GGA-PBEsol predicts that trigonal Sn2GeSi5 (No. 156) ((0001)-plane biaxial strain: +0.8%) has a lowest optical phonon at the zone centre (negative if imaginary) of 44.98 cm⁻¹.
HSE06 gives triclinic CaGe2O5 (No. 2) ((100)-plane biaxial strain: -1%) a lowest optical phonon at the zone centre (negative if imaginary) of 94.34 cm⁻¹.
GGA-PBEsol predicts that orthorhombic LiHTe (No. 40) has a lowest optical phonon at the zone centre (negative if imaginary) of 52.39 cm⁻¹, a mean electronic relative permittivity of 4.306 and a long-wavelength refractive index (mean over directions) of 2.075.
GGA-PBEsol predicts that YSbO3 (R3m) (at 1.5 GPa) has a lowest optical phonon at the zone centre (negative if imaginary) of 129.1 cm⁻¹, a mean electronic relative permittivity of 4.148, a long-wavelength refractive index (mean over directions) of 2.037 and a birefringence (extraordinary less ordinary index) of -0.080.